[transition-state theory on r²SCAN+rVV10] amorphous Si3N4 film surface with NH2 and NH site densities of 4.3 and 4.3 nm⁻², respectively, p-toluidine adsorbed, slab cell with a surface area of 1.16 nm² (remark: not checked against measurements; one patch of a glass that a learned potential made; the slab has a lower form): Arrhenius activation energy of molecular desorption (250 °C) = 0.79 eV, log10 of the prefactor of molecular desorption in s⁻¹ (250 °C) = 18.0, log10 of the rate constant of molecular desorption in s⁻¹ (150 °C) = 8.5, log10 of the rate constant of molecular desorption in s⁻¹ (250 °C) = 10.3, log10 of the rate constant of molecular desorption in s⁻¹ (350 °C) = 11.5, log10 of the rate constant of molecular desorption in s⁻¹ (450 °C) = 12.4
[transition-state theory on optB88-vdW//r²SCAN+rVV10] bare tungsten(110), tetrakis(tert-butoxo)hafnium adsorbed on a full inhibitor layer of trimethoxy(propyl)silane (bound by Si(nPr)(OMe)3 → SiC5H13O2* + CH2O* + ½ H2; 2.0 per nm²), slab cell with a surface area of 1.48 nm² (remark: not checked against measurements; with estimated vibrations): Arrhenius activation energy of molecular desorption (250 °C) = 1.30 eV, log10 of the rate constant of molecular desorption in s⁻¹ (150 °C) = 5.3, log10 of the rate constant of molecular desorption in s⁻¹ (250 °C) = 8.3, log10 of the rate constant of molecular desorption in s⁻¹ (350 °C) = 10.3
[transition-state theory on HSE06-D3(BJ)//r²SCAN+rVV10] OH-terminated amorphous SiO2 (4.1 OH nm⁻²), MoO2Cl2 adsorbed on a full inhibitor layer of bis(dimethylamino)dimethylsilane (bound by SiMe2(NMe2)2 + H* → SiC4H12N* + C2H7N; 2.1 per nm²), slab cell with a surface area of 1.45 nm² (remark: not checked against measurements; one patch of a glass that a learned potential made; the slab has a lower form; with estimated vibrations): Arrhenius activation energy of molecular desorption (400 °C) = 0.79 eV, log10 of the rate constant of molecular desorption in s⁻¹ (250 °C) = 9.9, log10 of the rate constant of molecular desorption in s⁻¹ (400 °C) = 11.6, log10 of the rate constant of molecular desorption in s⁻¹ (550 °C) = 12.7
[transition-state theory on rev-vdW-DF2//r²SCAN+rVV10] OH-terminated amorphous TiO2 (4.1 OH nm⁻²), TiCl4 adsorbed on a full inhibitor layer of acetic acid (bound by AcOH + OH* → C2H3O2* + H2O; 4.1 per nm²), less one molecule per cell,, slab cell with a surface area of 1.46 nm² (remark: not checked against measurements; one patch of a glass that a learned potential made; with estimated vibrations): Arrhenius activation energy of molecular desorption (250 °C) = 0.65 eV, log10 of the rate constant of molecular desorption in s⁻¹ (150 °C) = 9.7, log10 of the rate constant of molecular desorption in s⁻¹ (250 °C) = 11.2, log10 of the rate constant of molecular desorption in s⁻¹ (350 °C) = 12.2
[transition-state theory on rev-vdW-DF2//r²SCAN+rVV10] bare TiSi2 (C54) (001), dicarbonyl(methylcyclopentadienyl)(nitrosyl)molybdenum adsorbed, slab cell with a surface area of 1.57 nm² (remark: not checked against measurements; the adsorbed molecule has a nearly broken bond; the slab has a lower form): Arrhenius activation energy of molecular desorption (250 °C) = 4.20 eV, log10 of the rate constant of molecular desorption in s⁻¹ (150 °C) = -27.9, log10 of the rate constant of molecular desorption in s⁻¹ (250 °C) = -18.3, log10 of the rate constant of molecular desorption in s⁻¹ (350 °C) = -11.8, log10 of the rate constant of molecular desorption in s⁻¹ (450 °C) = -7.2
[transition-state theory on r²SCAN+rVV10] amorphous HfO2 with 6.7 OH per nm², benzenethiol adsorbed, 1.19 nm² cell (remark: not checked against measurements; one patch of a glass that a learned potential made): Arrhenius activation energy of molecular desorption (250 °C) = 0.94 eV, log10 of the prefactor of molecular desorption in s⁻¹ (250 °C) = 17.6, log10 of the rate constant of molecular desorption in s⁻¹ (150 °C) = 6.3, log10 of the rate constant of molecular desorption in s⁻¹ (250 °C) = 8.5, log10 of the rate constant of molecular desorption in s⁻¹ (350 °C) = 9.9, log10 of the rate constant of molecular desorption in s⁻¹ (450 °C) = 11.0
[transition-state theory on HSE06-D3(BJ)//r²SCAN+rVV10] native cobalt oxide, modelled as wurtzite CoO(0001) with 5.7 bridging OH/nm², tricarbonyl(2,3-dimethylbutadiene)ruthenium adsorbed, slab cell with a surface area of 1.40 nm² (remark: not checked against measurements): Arrhenius activation energy of molecular desorption (250 °C) = 0.68 eV, log10 of the rate constant of molecular desorption in s⁻¹ (150 °C) = 9.7, log10 of the rate constant of molecular desorption in s⁻¹ (250 °C) = 11.3, log10 of the rate constant of molecular desorption in s⁻¹ (350 °C) = 12.3, log10 of the rate constant of molecular desorption in s⁻¹ (450 °C) = 13.1
[transition-state theory on optB88-vdW//r²SCAN+rVV10] bare Mo(110), chlorotrimethylsilane adsorbed, 1.12 nm² cell (remark: not checked against measurements): Arrhenius activation energy of molecular desorption (250 °C) = 0.67 eV, log10 of the rate constant of molecular desorption in s⁻¹ (150 °C) = 7.7, log10 of the rate constant of molecular desorption in s⁻¹ (250 °C) = 9.3, log10 of the rate constant of molecular desorption in s⁻¹ (350 °C) = 10.3, log10 of the rate constant of molecular desorption in s⁻¹ (450 °C) = 11.0
[transition-state theory on optB88-vdW//r²SCAN+rVV10] OH-terminated amorphous Al2O3 (7.2 OH nm⁻²), WCl5 adsorbed on a full inhibitor layer of (dimethylamino)trimethylsilane (bound by SiMe3(NMe2) + H* → SiC3H9* + C2H7N; 2.7 per nm²), less one molecule per cell,, slab cell with a surface area of 1.11 nm² (remark: not checked against measurements; one patch of a glass that a learned potential made; the slab has a lower form; with estimated vibrations): Arrhenius activation energy of molecular desorption (400 °C) = 1.52 eV, log10 of the rate constant of molecular desorption in s⁻¹ (250 °C) = 3.5, log10 of the rate constant of molecular desorption in s⁻¹ (400 °C) = 6.7, log10 of the rate constant of molecular desorption in s⁻¹ (550 °C) = 8.8
[transition-state theory on rev-vdW-DF2//r²SCAN+rVV10] OH-terminated amorphous Ta2O5 (4.7 OH nm⁻²), ethanol adsorbed, slab cell with a surface area of 1.27 nm² (remark: not checked against measurements; one patch of a glass that a learned potential made; the slab has a lower form): Arrhenius activation energy of molecular desorption (250 °C) = 0.93 eV, log10 of the rate constant of molecular desorption in s⁻¹ (150 °C) = 6.0, log10 of the rate constant of molecular desorption in s⁻¹ (250 °C) = 8.1, log10 of the rate constant of molecular desorption in s⁻¹ (350 °C) = 9.6, log10 of the rate constant of molecular desorption in s⁻¹ (450 °C) = 10.6
[transition-state theory on HSE06-D3(BJ)//r²SCAN+rVV10] a-WO3 with 4.1 OH/nm² (W native oxide model), MoO2Cl2 adsorbed on a full inhibitor layer of acetic acid (bound by AcOH + OH* → C2H3O2* + H2O; 3.4 per nm²), less one molecule per cell,, slab cell with a surface area of 1.46 nm² (remark: not checked against measurements; one patch of a glass that a learned potential made; with estimated vibrations): Arrhenius activation energy of molecular desorption (400 °C) = 0.97 eV, log10 of the rate constant of molecular desorption in s⁻¹ (250 °C) = 8.1, log10 of the rate constant of molecular desorption in s⁻¹ (400 °C) = 10.2, log10 of the rate constant of molecular desorption in s⁻¹ (550 °C) = 11.5
[transition-state theory on optB88-vdW//r²SCAN+rVV10] clean TiN(100) surface, MoF6 adsorbed on a full inhibitor layer of 3-hexyne (bound by hexyne → C6H9* + ½ H2; 2.8 per nm²), slab cell with a surface area of 1.78 nm² (remark: not checked against measurements; its electronic state is in doubt; with estimated vibrations): Arrhenius activation energy of molecular desorption (400 °C) = 3.11 eV, log10 of the rate constant of molecular desorption in s⁻¹ (250 °C) = -13.2, log10 of the rate constant of molecular desorption in s⁻¹ (400 °C) = -6.5, log10 of the rate constant of molecular desorption in s⁻¹ (550 °C) = -2.3
[transition-state theory on r²SCAN+rVV10] Si(100)-2×1:H, with a single H on every dimer atom, MoOF4 adsorbed, slab cell with a surface area of 1.18 nm² (remark: not checked against measurements; an electron probably moves on adsorption): Arrhenius activation energy of molecular desorption (250 °C) = 0.39 eV, log10 of the prefactor of molecular desorption in s⁻¹ (250 °C) = 16.2, log10 of the rate constant of molecular desorption in s⁻¹ (150 °C) = 11.6, log10 of the rate constant of molecular desorption in s⁻¹ (250 °C) = 12.5, log10 of the rate constant of molecular desorption in s⁻¹ (350 °C) = 13.1
[transition-state theory on rev-vdW-DF2//r²SCAN+rVV10] bare copper(111), HfCl4 adsorbed on a full inhibitor layer of methanethiol (bound by MeSH → CH3S* + ½ H2; 6.1 per nm²), slab cell with a surface area of 1.48 nm² (remark: not checked against measurements; the inhibitors move aside, over an unknown barrier; with estimated vibrations): Arrhenius activation energy of molecular desorption (250 °C) = 0.66 eV, log10 of the rate constant of molecular desorption in s⁻¹ (150 °C) = 9.0, log10 of the rate constant of molecular desorption in s⁻¹ (250 °C) = 10.5, log10 of the rate constant of molecular desorption in s⁻¹ (350 °C) = 11.5
[transition-state theory on optB88-vdW//r²SCAN+rVV10] bare ruthenium(0001), phenylphosphonic acid adsorbed, slab cell with a surface area of 1.01 nm² (remark: not checked against measurements): Arrhenius activation energy of molecular desorption (250 °C) = 3.08 eV, log10 of the rate constant of molecular desorption in s⁻¹ (150 °C) = -17.2, log10 of the rate constant of molecular desorption in s⁻¹ (250 °C) = -10.2, log10 of the rate constant of molecular desorption in s⁻¹ (350 °C) = -5.4, log10 of the rate constant of molecular desorption in s⁻¹ (450 °C) = -2.0
[transition-state theory on rev-vdW-DF2//r²SCAN+rVV10] hydroxylated hexagonal La2O3(0001) (10.0 OH/nm²), aniline adsorbed, slab cell with a surface area of 1.20 nm² (remark: not checked against measurements; includes a rearrangement of the surface; the slab has a lower form; the surface has many forms, and lower ones may exist): Arrhenius activation energy of molecular desorption (250 °C) = 0.81 eV, log10 of the rate constant of molecular desorption in s⁻¹ (150 °C) = 8.1, log10 of the rate constant of molecular desorption in s⁻¹ (250 °C) = 10.0, log10 of the rate constant of molecular desorption in s⁻¹ (350 °C) = 11.2, log10 of the rate constant of molecular desorption in s⁻¹ (450 °C) = 12.1